* NbV2In3 in C2/m: DFT-LDA V/N 17.1 Å^3/atom
* VW2Ta3 in P4/mmm, tetragonal: GGA-PBEsol V/N 16.2 Å^3/atom
* VMoSe3Te in P3m1: rVV10 V/N 22.4 Å^3/atom
* InCdMg in F-43m, cubic: HSE V/N 25.5 Å^3/atom
* Sr2CuZnN in P4/mmm: MACE-MPA-0 (machine-learned potential) V/N 22.5 Å^3/atom
* HSbS2 in C2/m, monoclinic, biaxially strained by +2.4% in the (010) plane: HSE06+D3(BJ) V/N 20.5 Å^3/atom
* ordered NbRh2Zn0.5Hg0.5 in Cmmm, orthorhombic: PET-MAD-S 1.6 (machine-learned potential) (remark: doubtful: it relaxed to a cell whose proportions differ from the given one's by over 8%) V/N 15.4 Å^3/atom
* ZnTa4C2P in P-6m2, hexagonal: MS-B86bl V/N 13.9 Å^3/atom
* Co2RuFeZr2Sc2 in I4mm, tetragonal, biaxially strained by +2.4% in the (001) plane: r²SCAN-L V/N 16.5 Å^3/atom
* Ru2BaGeP in I4mm, tetragonal: SCAN V/N 20.3 Å^3/atom
* CdSiN2 in I-42d, tetragonal, external pressure of 20 GPa: GGA-PBEsol V/N 10.8 Å^3/atom
* VAg2KO4 in I-42m, tetragonal, external pressure of 2.5 GPa: r²SCAN V/N 14.6 Å^3/atom
* CeAg2CsCl6 in R3, rhombohedral: GGA-PBEsol V/N 27.9 Å^3/atom
* Ga3Co2Mn in P4/mmm, tetragonal: r²SCAN+rVV10 V/N 12.2 Å^3/atom
* Al2GaP3 in P3m1, trigonal: r²SCAN V/N 20.4 Å^3/atom
* Y4NO3 in Pm-3m: GGA-PBEsol V/N 13.6 Å^3/atom